Crystal  Symmetry  Case  Method  Remark  Activation energy for migration in the (001) plane neglecting zero-point energy [eV]  Zero-point-corrected activation energy for migration in the (001) plane [eV]
tungsten disilicide  I4/mmm, No. 139  F hopping between interstitial positions  r²SCAN  not checked against measurements  0.43  0.41
molybdenum phosphide  P-6m2, No. 187  N hopping between interstitial positions  r²SCAN  not checked against measurements  2.27  2.22